| compound | symmetry | observed | functional | result |
|---|---|---|---|---|
| Fe5Ti2WO12 | P1 | - | r2SCAN+U | ρ_calc 5.81 g/cm³; signed distance to the hull of all other phases (positive above) 51 meV atom⁻¹ |
| PtTe | R-3m | - | r2SCAN+rVV10 | ρ_calc 11.69 g/cm³; signed distance to the hull of all other phases (positive above) -8 meV atom⁻¹; cohesive energy per atom 4.68 eV atom⁻¹; total DOS at the Fermi energy 0.44 per eV per atom |
| K₃Na₃Sc₂In₄O₁₂ | C2/m, no. 12 | - | r2SCAN | ρ_calc 4.87 g/cm³; signed distance to the hull of all other phases (positive above) 28 meV atom⁻¹; cohesive energy per atom 4.63 eV atom⁻¹ |
| Mg₂InN | P6₃/mmc, no. 194 | - | r2SCAN | ρ_calc 4.10 g/cm³; cohesive energy per atom 3.16 eV atom⁻¹; total DOS at the Fermi energy 0.238 per eV per atom |
| Ti₄Sn₅O₁₈ | P321, no. 150 | - | r2SCAN | ρ_calc 5.91 g/cm³; signed distance to the hull of all other phases (positive above) 67 meV atom⁻¹; cohesive energy per atom 5.64 eV atom⁻¹ |
| Ga2O2NCl5 | P-1 | - | r2SCAN+rVV10 | ρ_calc 2.44 g/cm³; signed distance to the hull of all other phases (positive above) 16 meV atom⁻¹; cohesive energy per atom 3.44 eV atom⁻¹ |
| Cu₃Co₂AlO₆ | P3̄m1, no. 164 | - | r2SCAN+U | ρ_calc 6.05 g/cm³; signed distance to the hull of all other phases (positive above) 0 meV atom⁻¹ |
| Sr₂AgInAsPH₂ | Pmna, no. 53 | - | r2SCAN | ρ_calc 5.23 g/cm³; signed distance to the hull of all other phases (positive above) 38 meV atom⁻¹; cohesive energy per atom 3.15 eV atom⁻¹ |
| Re₃Ru₄Pt | P6̄m2, no. 187 | - | r2SCAN | ρ_calc 17.07 g/cm³; signed distance to the hull of all other phases (positive above) 8 meV atom⁻¹; cohesive energy per atom 6.82 eV atom⁻¹; total DOS at the Fermi energy 0.46 per eV per atom |
| Fe₅Co₂Sn | R3̄m, no. 166 | - | r2SCAN | ρ_calc 8.60 g/cm³; signed distance to the hull of all other phases (positive above) 110 meV atom⁻¹; cohesive energy per atom 4.51 eV atom⁻¹; total DOS at the Fermi energy 0.46 per eV per atom |
| RbTlCdTe₃ | Cc, no. 9 | - | r2SCAN+rVV10 | ρ_calc 5.58 g/cm³; signed distance to the hull of all other phases (positive above) 26 meV atom⁻¹; cohesive energy per atom 2.61 eV atom⁻¹ |
| LiCa₃Ni₈O₁₆ | Pm, no. 6 | - | r2SCAN | ρ_calc 5.35 g/cm³; signed distance to the hull of all other phases (positive above) 23 meV atom⁻¹; cohesive energy per atom 4.84 eV atom⁻¹; total DOS at the Fermi energy 0.12 per eV per atom |
| BaCaCu₄O₈ | Cmmm, no. 65 | - | r2SCAN | ρ_calc 4.68 g/cm³; signed distance to the hull of all other phases (positive above) 54 meV atom⁻¹; cohesive energy per atom 4.45 eV atom⁻¹ |
| Co₃NiSi₈ | Pm3̄m, no. 221 | - | r2SCAN | ρ_calc 5.06 g/cm³; signed distance to the hull of all other phases (positive above) -10 meV atom⁻¹; cohesive energy per atom 5.10 eV atom⁻¹; total DOS at the Fermi energy 0.26 per eV per atom |
| MgZrSb | P4/nmm, no. 129 | - | r2SCAN | ρ_calc 5.65 g/cm³; signed distance to the hull of all other phases (positive above) -39 meV atom⁻¹; cohesive energy per atom 3.94 eV atom⁻¹; total DOS at the Fermi energy 0.23 per eV per atom |
| Ac2HPO2 | Cmcm | - | r2SCAN+D4 | ρ_calc 7.48 g/cm³; signed distance to the hull of all other phases (positive above) -7 meV atom⁻¹ |
| Pb₂GeTa₄O₁₃ | P2₁, no. 4 | - | r2SCAN | ρ_calc 7.97 g/cm³; signed distance to the hull of all other phases (positive above) 13 meV atom⁻¹; cohesive energy per atom 6.50 eV atom⁻¹ |
| CuSi2BS6 | I-42d | - | r2SCAN | ρ_calc 2.95 g/cm³; signed distance to the hull of all other phases (positive above) 34 meV atom⁻¹; cohesive energy per atom 4.32 eV atom⁻¹ |
| YBiO₄ | P2/c, no. 13 | - | r2SCAN | ρ_calc 7.61 g/cm³; signed distance to the hull of all other phases (positive above) -7 meV atom⁻¹; cohesive energy per atom 5.14 eV atom⁻¹ |
| Tl₂Ca₂O₅ | C2/m, no. 12 | - | r2SCAN | ρ_calc 7.40 g/cm³; signed distance to the hull of all other phases (positive above) 13 meV atom⁻¹; cohesive energy per atom 4.36 eV atom⁻¹ |
| PtSi₂ | Fm3̄m, no. 225 | - | r2SCAN | ρ_calc 8.71 g/cm³; signed distance to the hull of all other phases (positive above) 31 meV atom⁻¹; cohesive energy per atom 5.43 eV atom⁻¹; total DOS at the Fermi energy 0.25 per eV per atom |
| NiAs-type magnesium polonide | P6₃/mmc, no. 194 | density = 6.7 g/cm³ (NiAs type, calculated from lattice parameters) | r2SCAN+rVV10 | ρ_calc 6.81 g/cm³; cohesive energy per atom 2.85 eV atom⁻¹ |
| WZ gallium(III) arsenide | - | GaAs (F-43m): cohesive energy = 155.5 kcal/mol (atomization energy per formula unit); GaAs (cubic, F-43m): density = 5307 kg/m³ (single crystal) | r2SCAN | ρ_calc 5.27 g/cm³; signed distance to the hull of all other phases (positive above) 11 meV atom⁻¹; cohesive energy per atom 3.29 eV atom⁻¹ |
| La₂NiP₂ | P6₃/mmc, no. 194 | - | r2SCAN | ρ_calc 5.89 g/cm³; signed distance to the hull of all other phases (positive above) 30 meV atom⁻¹; cohesive energy per atom 5.32 eV atom⁻¹; total DOS at the Fermi energy 0.27 per eV per atom |